Formula, Space group, Case, Theory, Remark, Smallest-magnitude principal value of the ²⁷Al hyperfine tensor [MHz], Aluminum-27 A-tensor principal value ranked second by magnitude [MHz], Largest-magnitude principal component of A(²⁷Al) [MHz]
alpha-Al2O3, R-3c, "Ge-for-Al substitution paired with an O vacancy (Ge_Al–V_O), charge -2, spin 1/2, about C1 symmetry, nucleus: Al with 5 O at 1.87 to 2.05 Å, 2.34 Å from the atom with the most spin", HSE06, the isotropic part lacks core polarization, 33.4, 34.6, 46.1
wurtzite AlN, -, "As-for-N substitution (As_N), charge +1, spin 1/2, about C3v symmetry, nucleus: Al with 4 N at 1.88 to 1.90 Å, 3.61 Å from the atom with the most spin, mean of 6 alike", HSE06, the isotropic part lacks core polarization, -1.36, -2.17, -2.29